oxygen interstitial close to the amorphous HfO<sub>2</sub>/amorphous In<sub>3</sub>GaZn<sub>2</sub>O<sub>8</sub> interface, z = 5.4 Å into a-In<sub>3</sub>GaZn<sub>2</sub>O<sub>8</sub> (z = 0 at interface 2), nearest bonded atoms 2 O at q = +2, 2 In and 1 Zn at q = -2; HISS (remark: one site in one model; shallow levels aren't counted; includes a wider rearrangement of the stack; the defect moves or rebonds away from this site; its depth differs with its charge); stable charge state at the VBM of amorphous In<sub>3</sub>GaZn<sub>2</sub>O<sub>8</sub> 2 e; stable charge state at the CBM of amorphous In<sub>3</sub>GaZn<sub>2</sub>O<sub>8</sub> -2 e